Relaxed structures from a DFT study of one Si atom on free-standing graphene with a four-atom hole (one C and its three neighbours)

They can include metastable forms, forms that only their symmetry keeps from distorting, and reference structures, such as a clean host or a free molecule. Many lattices were held, and may come from another functional. Learned potentials proposed many of the starting structures, and made any amorphous part.

A sheet (68 C and 1 Si atoms, net moment 2 μB), relaxed in r2SCAN+rVV10:
69
Lattice="14.7365 0 0 -7.3683 12.7622 0 0 0 14" pbc="T T F"
C 4.894 5.682 6.247
C 1.184 3.584 6.35
C 3.652 3.569 6.286
C 6.136 3.552 6.306
C 7.379 4.247 6.315
C 2.427 4.277 6.295
C 4.899 4.264 6.265
C 2.426 5.695 6.281
C 7.359 5.671 6.302
C 1.201 6.414 6.33
C 3.659 6.395 6.257
C 6.124 6.386 6.262
C 3.649 7.812 6.281
C 6.102 7.814 6.282
C 2.414 8.514 6.331
C 4.877 8.52 6.293
C 4.856 9.944 6.349
C 7.365 0.014 6.449
C 12.625 1.218 6.444
C 4.856 1.449 6.424
C 7.384 1.427 6.406
C 9.932 1.387 6.418
C 11.234 2.021 6.424
C -0.907 2.109 6.444
C 6.124 2.136 6.372
C 8.653 2.11 6.393
C 1.014 2.201 6.441
C 3.596 2.164 6.374
C -1.163 3.514 6.416
C 8.627 3.526 6.363
C 11.132 3.466 6.415
C -2.413 4.216 6.421
C 9.867 4.212 6.388
C -0.011 4.326 6.366
C -2.461 5.658 6.43
C -0.029 5.716 6.367
C 9.823 5.653 6.398
C -1.265 6.411 6.42
C 8.579 6.39 6.365
C 11.038 6.376 6.439
C 1.186 7.822 6.36
C 8.541 7.831 6.415
C -0.049 8.535 6.435
C 7.291 8.564 6.368
C 2.403 9.928 6.37
C 3.616 10.607 6.369
C 1.183 10.651 6.426
C 5.968 10.782 6.44
C 3.743 12.011 6.42
C 1.237 12.064 6.437
C 5.088 12.492 6.445
C 2.51 12.743 6.427
C 4.867 0.035 6.525
C 2.303 1.48 6.519
C -3.729 7.809 6.493
C -1.281 7.831 6.463
C -2.514 8.539 6.53
C 9.77 8.529 6.516
C -0.054 9.954 6.467
C 7.237 10.027 6.515
C -1.284 10.668 6.535
C -1.259 12.086 6.503
C -2.531 9.968 6.601
C -5.004 9.948 6.697
C -3.761 10.679 6.721
C -3.749 12.121 6.703
C 2.411 0.112 6.841
C 8.476 10.618 6.837
Si -6.389 12.196 7.753
